Computed values

We ran PBEsol on orthorhombic Al6Ag5 in Immm (keeping the Ir5Al6 lattice) and found that its electronic DOS in a window of about ±0.4 eV centered on the Fermi energy is 0.241 states/eV per atom.
When tetragonal In3Os in P42/mnm is calculated with r2SCAN, the V/N is 22.8 Å³/atom.
We ran PBEsol on orthorhombic Zn2OCl2 in Fddd ([001] axis strained uniaxially by +1.5%) (remark: doubtful) and found that its orientationally averaged effective hole mass (harmonic average) is 1.236 m0.
When Ca6SO2Br6 in P-31m is calculated with r²SCAN+D3(BJ), the m_e* is 0.81 m0.
When rhombohedral BiLaMg2O6 in R3 is calculated with PBEsol, the E_f is -2.34 eV/atom.
We ran HSE06 on orthorhombic AlAgRu3Ta3 in Pmm2 (keeping the Mo3Ru3AgAl lattice) and found that its electronic DOS in a window of about ±0.2 eV centered on the Fermi energy is 0.468 states/eV per atom.
We ran RPA@r²SCAN on cubic NiCr3 in Pm-3n (remark: doubtful: it includes the strain energy of another functional's geometry) and found that its E_f is 0.09 eV/atom.
When cubic Zn3CuBa in Pm-3m is calculated with SG4, the B_0 is 53 GPa.
When triclinic Sr10N4SeS3 in P1 (under biaxial strain of -3% in the (010) plane) is calculated with r2SCAN, the calculated band gap E_g is 1.14 eV.
When tetragonal PdRh6Co in P4/mmm is calculated with r2SCAN, the magnetic moment is 0.08 μB/atom.
When tetragonal NpBr4 in I41/amd is calculated with HSE06 (remark: doubtful), the calculated band gap E_g is 1.54 eV.
We ran HSE06+D3 on orthorhombic SiSe2 in Ibam (under 6 GPa pressure) and found that its calculated band gap E_g is 2.06 eV. In experiments on SiSe2 (phase not stated) at ambient pressure, the band gap is 2.4 eV.
We ran r2SCAN on C54 Al2Ru (+3.6% axial strain along [010] at fixed cross-section) and found that its calculated E_g (direct) is 1.288 eV.
We ran r2SCAN on orthorhombic HfSrBaS4 in Cmmm (under biaxial strain of +0.5% in the (001) plane) and found that its total energy per atom referenced to zero strain is 0.456 meV per atom and its mean biaxial stress (tension positive) is 0.543 GPa.
We ran vdW-DF-cx on orthorhombic InPt6Ge in Fmmm and found that its electronic DOS in a window of about ±0.2 eV centered on the Fermi energy is 0.651 states/eV per atom.
When tetragonal In2SrS4 in I422 is calculated with PET-MAD-S 1.6 (machine-learned potential), the E_f is -1.26 eV/atom.
When triclinic C6H14F2N2O10Sn2 in P-1 is calculated with sX-LDA, the calculated band gap E_g is 3.77 eV.
We ran r2SCAN on orthorhombic Rh3HfZr2 in Immm and found that its E_f is -0.94 eV/atom.
When rhombohedral Sc2SiO in R-3m is calculated with PBEsol, the electronic DOS in a window of about ±0.2 eV centered on the Fermi energy is 0.455 states/eV per atom and the ⟨v_F⟩ is 4.500 10⁵ m/s.
We ran PBEsol+DMFT on monoclinic NbMn2S4 in C2/m (keeping the Mn2VS4 lattice) and found that its maximum dynamically screened moment of a d shell in the paramagnetic state is 2.164 Bohr magnetons and its largest instantaneous d-electron local moment is 2.718 Bohr magnetons.
We ran PBEsol on cubic BiScPb2O6 in Fm-3m (keeping the Pb2ScNbO6 lattice) and found that its m_e* is 0.38 m0.
When trigonal RuGe4 in P3121 is calculated with PET-OMat-S (machine-learned potential), the Hill shear modulus is 47.92 GPa, the Hill-averaged Young's modulus is 123.7 GPa, the elastic tensor component C11 is 151.2 GPa, the elastic tensor component C12 is 68.34 GPa, the elastic tensor component C13 is 67.46 GPa and the elastic tensor component C33 is 180.9 GPa.
We ran r2SCAN on MgCdCo2O4 in Cmmm (remark: doubtful) and found that its mean nearest-neighbour (NN) spacing is 2.119 angstrom, its unit-cell parameter a is 6.110 angstrom, its b-axis length is 8.983 angstrom and its unit cell dimension c is 3.029 angstrom.
We ran PBEsol on orthorhombic TiSrO3 in Amm2 and found that its mass per unit volume is 5.145 g/cm^3, its mean nearest-neighbour (NN) spacing is 2.071 angstrom, its unit-cell parameter a is 3.893 angstrom, its b-axis length is 5.514 angstrom and its unit cell dimension c is 5.518 angstrom. In experiments on TiSrO3 (Pm-3m), the density is 5.12 g/cm³ (293 K).